DFT results

DFT (PBEsol) gives the (11-20) surface of trigonal AgPdS₄V₂ (P-3m1, trigonal) (7.8 Å thin film) a work function Φ of 4.61 eV. r2SCAN meta-GGA predicts that manganese incorporated on the hafnium sublattice (Mn(Hf)) in cubic ordered Hf₀.₅Zr₀.₅V₂ (F-43m, cubic) (1-in-4 replacement) (remark: doubtful) has a net spin magnetization integrated over the cell of 5.09 μ_B. HSE06 hybrid DFT predicts that a film with its surfaces parallel to the (001) planes of AuCa₄Pt (approximately 11 Å thick, indexed in the ordered unit cell, with Eu on the outermost Ca sites) has a total magnetic moment per atom of 0.62 μB per atom. r2SCAN meta-GGA gives tetragonal Cs₂F₅OSb (I4mm, tetragonal) a mean atomic volume of 21.8 Å3/atom. r2SCAN meta-GGA gives selenium incorporated on the iodine sublattice (Se(I)) in a sheet of GeI₂La₂ (1-in-14 replacement) a substitution energy E_sub of 0.72 eV. r2SCAN meta-GGA gives Hf3AlP (Cmcm) a theoretical energy gap of 0.00 eV. r²SCAN+rVV10 gives a 2D form of monoclinic ordered MoS₀.₅SeTe₀.₅ (Cm, monoclinic) (3 monolayers) (remark: doubtful) a valence band maximum below the vacuum level of 4.57 eV. r2SCAN meta-GGA predicts that the (101) surface of tetragonal BaFe₂O₆Sr₂ (I4/mmm, tetragonal) (7.6 Å thin film) (remark: not the ground state) has a total magnetic moment per atom of 0.91 μB per atom. DFT (PBEsol) gives rhombohedral Ag₃Al₄ (R-3m, rhombohedral) a N(E) within ~0.2 eV of E_F of 0.337 states/eV per atom. HSE06 hybrid DFT predicts that a neutral copper interstitial defect (Cuᵢ) in tetragonal FeS₄Sc₂ (I4₁/amd, tetragonal) (28-atom supercell, elemental reference states) (remark: doubtful: it includes the strain energy of another functional's geometry) has a formation energy E_f of 1.39 eV. r2SCAN meta-GGA predicts that a neutral S vacancy in Cd2OS (Cmc21) (32-atom cell, from the pure elements) has a formation energy E_f of 2.19 eV. r2SCAN meta-GGA gives neutral antisite manganese on the actinium sublattice (Mn(Ac)) in monoclinic Ac₂MnO₆Zn (C2/m, monoclinic) (30-atom simulation cell) a mean outward relaxation of the nearest neighbours around the defect of -0.036 Å and a largest displacement of a host atom of 0.374 Å. B3PW91 predicts that monoclinic ordered Cs₁.₅Rb₀.₅AuP (Pm, monoclinic) has a theoretical widest band gap in the vicinity of the Fermi level of 1.771 eV and a theoretical ε(lowest unoccupied) − ε(highest occupied) of 1.771 eV. r2SCAN meta-GGA predicts that monoclinic GePdPt₂ (C2/m, monoclinic) has an a-axis lattice constant of 7.790 Å, a cell parameter along the b axis of 7.916 Å, a c-axis length of 5.467 Å, a theoretical density of 15.52 g cm⁻³, an average distance from each atom to its closest neighbor of 2.475 Å and a Pd–neighbour distance averaged over the 13 closest atoms of 2.850 Å. PET-OMAD-S (machine-learned potential) gives tetragonal AgLa₂Sc (P4mm, tetragonal) an elastic modulus C44 of 6.93 GPa, a Poisson's ratio (Hill) of 0.385, a polycrystalline P-wave velocity of 2.809 km/s, a polycrystalline transverse sound velocity of 1.213 km/s and a Debye temperature from elastic wave velocities of 136.0 K. DFT-LDA predicts that gold incorporated on the ruthenium sublattice (Au(Ru)) in tetragonal RuSn₂ (I4/mcm, tetragonal) (1-in-8 replacement) has a N(E) within ~0.4 eV of E_F of 0.565 states/eV per atom.